{"formula": "Zr2S3Se", "case": "Cl substituting for S (site 1 of 3) in a sheet, 1 in 18", "xc": "r²SCAN", "unit cell dimension a [Å]": 3.710, "b [Å]": 6.432, "z_max − z_min of the atomic positions [Å]": 3.137, "avg. dopant–NN distance (3 neighbors) [Å]": 2.731, "relative change in area per atom [%]": -0.494}
{"formula": "hexagonal Au₅Ba", "sg": "P6/mmm", "xc": "optPBE-vdW", "remark": "doubtful: it includes the strain energy of another functional's geometry", "formation enthalpy [eV atom⁻¹]": -0.37}
{"formula": "tetragonal Ga₂Ca₂Sr", "sg": "I4/mmm", "xc": "SCAN+rVV10", "remark": "doubtful: it includes the strain energy of another functional's geometry", "formation enthalpy [eV atom⁻¹]": -0.33}
{"formula": "trigonal Cu₂Pt₇", "sg": "P3̄1m", "xc": "HISS", "electronic density of states near the Fermi level (within about 0.4 eV) [states/eV per atom]": 0.585}
{"formula": "orthorhombic IrCoTa₂Ge₂", "sg": "Cmm2", "xc": "r²SCAN", "formation enthalpy [eV atom⁻¹]": -0.22}
{"formula": "tetragonal Pt₆Co₅Fe", "sg": "P4/mmm", "xc": "AM05", "remark": "doubtful: it includes the strain energy of another functional's geometry", "formation enthalpy [eV atom⁻¹]": -0.09}
{"formula": "SrMg5Y4", "sg": "P4/mmm", "case": "Hf substituting for Y (next to 8 Mg and 6 Y), 1 in 16", "xc": "optB86b-vdW", "remark": "doubtful: it includes the strain energy of another functional's geometry", "substitution energy [eV]": 0.96}
{"formula": "monoclinic Sn₂Au₂Sr₃", "sg": "C2/m", "case": "neutral vacancy on the Sn sublattice, simulation box of 28 atoms", "xc": "HSE06", "electronic density of states near the Fermi level (within about 0.4 eV) [states/eV per atom]": 0.405}